DFT results

At the r²SCAN level, tetragonal Y₂GeMoO₈ (I4̄) shows an electron effective mass in the ab plane of 2.5 m0. At the r²SCAN level, monoclinic LaNiZn (C2/m) shows a volume per atom of 19.9 Å³/atom. According to r²SCAN, tetragonal Ti₃Fe₂Ni (P4/mmm) has a logarithmic volume derivative of the magnetic moment of 3.70 and a bulk modulus of 146 GPa. At the r²SCAN level, monoclinic Ag₂NiO₂ (C2/m) shows a volume-specific absorption cross-section σ_abs/V of a small sphere in H₂O (400–700 nm) of 19 μm²/μm³ and a volume-specific absorption cross-section σ_abs/V of a small sphere in H₂O (700–1350 nm) of 11 μm²/μm³. According to r²SCAN, orthorhombic La₂NiAu₃ (Pmm2) has a 5d orbital population per Au atom (occupied states) of 9.6 and an occupied Au 5d band center relative to the Fermi level of -4.88 eV. According to r²SCAN, orthorhombic Sc₂Ir₅B₄ (Fmmm) has an electronic DOS at the Fermi energy of 0.30 per eV per atom. According to r²SCAN, cubic SnV₄S₈ (F4̄3m) has a tin electric field gradient (V_zz) of 0.073 ×10²¹ V/m², an electric field gradient asymmetry η at the tin nucleus of 0.00, a vanadium electric field gradient (V_zz) of -1.78 ×10²¹ V/m², an electric field gradient asymmetry η at the vanadium nucleus of 0.81, a V quadrupolar coupling constant C_Q (absolute value) of 2.24 MHz and a maximum vanadium nuclear quadrupole resonance (NQR) frequency of 0.447 MHz. At the r²SCAN level, tetragonal ScNiZn₅ (P4/mmm) shows an avg. Bader vol. (Sc) of 11.0 Å3, an avg. Bader vol. (Ni) of 14.5 Å3 and an avg. Bader vol. (Zn) of 16.6 Å3. According to HSE, RbNb3O8 (Pmmn) has a theoretical min. direct gap of 4.36 eV and a theoretical E_g^SOC of 4.09 eV. According to r²SCAN, monoclinic CaCu₃P₂ (C2/m) has a volume-specific absorption cross-section σ_abs/V of a small sphere in H₂O (400–700 nm) of 12 μm²/μm³ and a volume-specific absorption cross-section σ_abs/V of a small sphere in H₂O (700–1350 nm) of 5.4 μm²/μm³. According to r²SCAN, orthorhombic HfTiGe₄ (Amm2) has a mean imaginary dielectric constant ε₂ due to interband transitions at wavelengths of 800 to 2500 nm of 37. At the r2SCAN+rVV10 level, monoclinic C₅HN₉O₄ (P2₁/c) shows a minimum H–N interatomic distance of 1.05 Å, a nearest-neighbour spacing d(N–N) of 1.11 Å, a minimum O–N interatomic distance of 1.22 Å and a minimum C–N interatomic distance of 1.33 Å. According to r²SCAN, orthorhombic CsNbO(SO₄)₂ (Pnma) has an electron effective mass for density of states calculations of 8.7 m0, an effective conduction band density of states (300 K) of 6.4e+20 cm^-3, a splitting between the lowest and second-lowest conduction bands of 0.00 eV, an effective mass of a hole (m*_h) of 25 m0, a hole DOS effective mass of 16 m0 and a N_v at 300 K of 1.6e+21 cm^-3. According to r²SCAN, tetragonal CuAgAu₂ (P4/mmm) has an unscreened Drude plasma frequency ħω_p of 8.02 eV, an unscreened plasma energy (minimum over polarisation directions) of 7.93 eV, a negative of the ratio of the real to the imaginary part of the permittivity at 633 nm of 2.5, a solar absorptance α_s (opaque) of 20 %, a visible light transmission (VLT) through a 10 nm film of 52 % and a hyperbolic spectral bandwidth Δ(ħω) of 0.00 eV. At the r²SCAN level, orthorhombic CaRuB₄ (Pbam) shows a Ru quadrupolar coupling constant C_Q (absolute value) of 22.1 MHz and a maximum ruthenium nuclear quadrupole resonance (NQR) frequency of 5.93 MHz. At the r2SCAN+U+rVV10 level, monoclinic CaMnSn₂Br₈ (P2/m) shows a total magnetic moment per atom of 0.00 Bohr magnetons per atom.